Computed values

We ran PBEsol on Ti$_3$WC$_4$(10$\bar{1}$0) (space group P6$_3$/mmc) and found that its surface energy is 2.69 J m-2.

When Ca$_3$Hf$_2$O$_7$(100) (space group Cmc2$_1$) is calculated with G₀W₀@r2SCAN, with the vacuum from r2SCAN, the G0W0 ionization potential of the most stable surface is 6.26 eV and the EA (G0W0, most stable surface) is -0.75 eV.

We ran r2SCAN on the (100) surface of CaAl2O4 (space group Fd-3m) and found that its surface energy is 0.80 J m-2.

We ran HSE06 on BaSrSiO$_4$ (space group P2$_1$2$_1$2$_1$) and found that its calculated minimum vertical gap between the valence and conduction bands is 6.63 eV.

We ran r2SCAN+rVV10 on Cs$_6$CdCl$_8$ (space group Fm$\bar{3}$m) and found that its rigidity modulus is 7 GPa and its modulus of elasticity in tension is 18 GPa.

When LiNi3W4O16 (space group P-1) is calculated with r2SCAN+U, the rigidity modulus is 56 GPa and the modulus of elasticity in tension is 149 GPa.

We ran band alignment in G0W0 (on r2SCAN's bands) on CsLaY$_2$F$_{10}$(101) (space group I4/mmm) and found that its G0W0 ionization potential of the most stable surface is 11.11 eV and its EA (G0W0, most stable surface) is -0.58 eV.

We ran r2SCAN on the (110) surface of RuTa2O6 (space group P42/mnm) and found that its work function Φ is 5.47 eV.